Crystal & Space group & Case & Method & Remark & Substitution energy E_sub [eV] \\
\hline
Ca2Ni6GeC & #166 & Ag dopant on a Ni site (AgNi), 1 in every 24 substituted & PBEsol & - & 1.1 \\
Sr2MgRh4As3 & #21 & Sn dopant on an As site (SnAs) (4-fold site), 1 in every 9 substituted & r2SCAN & - & 0.2 \\
Hf2S & #194 & I dopant on a S site (IS), 1 in every 8 substituted & HSE06 & doubtful: it includes the strain energy of another functional's geometry & 4.2 \\
Rh3NiAl4 & #123 & Co dopant on a Rh site (CoRh) (14-fold site), 1 in every 12 substituted & PBEsol & - & 1.1 \\
MgBeSe2 & Cm & Po substituting for Se (next to 1 Be), 1 in 24 & r2SCAN & - & 2.0 \\
rutile VO2 & P42/mnm & S substituting for O, 1 in 16 & r2SCAN+D3(BJ) & - & 3.6 \\
D019 Ti3Al & - & Nb dopant on an Al site (NbAl), 1 in every 6 substituted & PET-OMAD-S (machine-learned potential) & - & 1.5 \\
SrCa2As2 & #164 & Lu dopant on a Ca site (LuCa), 1 in every 12 substituted & PET-OMat-S (machine-learned potential) & - & 0.3 \\
CaMgGa2 & Fm-3m & Mn substituting for Mg, 1 in 8 & r2SCAN & - & 0.5 \\
ordered In0.625Ga0.375As & #146 & Pb dopant on a Ga site (PbGa), 1 in every 6 substituted & PBEsol & - & 0.7 \\
CuZnF5 & #15 & Cl dopant on a F site (ClF) (site 1 of 3), 1 in every 20 substituted & LDA & not the ground state; doubtful: it includes the strain energy of another functional's geometry & 1.8 \\
AgH4WNS4 & I-4 & Si substituting for N, 1 in 4 & r2SCAN+D3(BJ) & - & 3.8 \\